At the HSE06 on r²SCAN geometries level, an H atom (neighbours Ga at 1.55 Å (which has 2 O); nearest O at 1.77 and 2.83 Å) at an O vacancy holding one H (charge 0; as H on metal; the missing O was bonded to 1 In, 1 Ga and 1 Zn; nearest metals Ga at 1.6 Å, In at 1.8 Å, Ga at 2.6 Å, Ga at 3.5 Å and Ga at 3.6 Å) in amorphous InGaZnO4 (remark: not checked against measurements; a learned potential made the glass; the structure isn't a minimum in HSE06; this form is never the stable one in HSE06) shows a ¹H isotropic hyperfine coupling constant of 265 MHz, a ¹H hyperfine coupling tensor principal component (smallest in magnitude) of 262 MHz, a ¹H A-tensor principal value (middle by absolute value) of 262 MHz and a principal hyperfine parameter A_ii of ¹H (largest in magnitude) of 271 MHz.

At the HSE06 on r²SCAN geometries level, an H atom (neighbours Ga at 1.66 Å (which has 4 O), Zn at 1.78 Å (3 O); nearest O at 2.56 and 2.65 Å) at an O vacancy holding one H (charge 0; as H on metal; the missing O was bonded to 2 Ga and 1 Zn; nearest metals Zn at 1.9 Å, Ga at 2.0 Å, Ga at 2.0 Å, Zn at 2.5 Å and Ga at 3.3 Å) in amorphous Ga-Zn-O with Ga:Zn = 1:2 (remark: not checked against measurements; a learned potential made the glass; it may ionize in a larger cell; this form is never the stable one in HSE06) shows a ¹H isotropic hyperfine coupling constant of 45.4 MHz, a ¹H hyperfine coupling tensor principal component (smallest in magnitude) of 37.0 MHz, a ¹H A-tensor principal value (middle by absolute value) of 39.8 MHz and a principal hyperfine parameter A_ii of ¹H (largest in magnitude) of 59.5 MHz.

At the LAK on r²SCAN geometries level, an H atom (neighbours Zn at 1.71 Å (which has 3 O), Zn at 1.72 Å (3 O); nearest O at 2.60 and 2.62 Å) at an O vacancy holding one H (charge 0; as H on metal; the missing O was bonded to 1 Ga and 3 Zn; nearest metals Ga at 1.7 Å, Zn at 2.0 Å, Zn at 2.0 Å, Zn at 2.2 Å and Zn at 3.1 Å) in amorphous Ga-Zn-O with Ga:Zn = 1:5 (remark: not checked against measurements; a learned potential made the glass; this form is never the stable one in HSE06) shows a ¹H isotropic hyperfine coupling constant of 79.4 MHz, a ¹H hyperfine coupling tensor principal component (smallest in magnitude) of 76.1 MHz, a ¹H A-tensor principal value (middle by absolute value) of 76.2 MHz and a principal hyperfine parameter A_ii of ¹H (largest in magnitude) of 85.8 MHz.

According to LAK on r²SCAN geometries, an H atom (neighbours Zn at 1.73 Å (which has 4 O); nearest O at 2.21 and 2.54 Å) at interstitial H (charge 0; as H on metal; nearest metals Zn at 1.7 Å, In at 2.7 Å, In at 2.7 Å, In at 2.8 Å and In at 3.0 Å) in In-Ga-Zn oxide (amorphous, 4:1:1 metal atomic ratio) (remark: a learned potential made the glass; this form is never the stable one in HSE06) has a ¹H isotropic hyperfine coupling constant of 829 MHz, a ¹H hyperfine coupling tensor principal component (smallest in magnitude) of 828 MHz, a ¹H A-tensor principal value (middle by absolute value) of 829 MHz and a principal hyperfine parameter A_ii of ¹H (largest in magnitude) of 829 MHz.